DFT results

- MnFe₂Co (Imma): PBE (remark: doubtful: it includes the strain energy of another functional's geometry) ΔH_mix relative to MnFe₃ (P4/mmm) and MnCo₃ (P4/mmm) -32.29 meV per atom
- MnFeCo₂ (P4/mmm): PBE (remark: doubtful: it includes the strain energy of another functional's geometry) ΔH_mix relative to MnFe₃ (P4/mmm) and MnCo₃ (P4/mmm) -100.1 meV per atom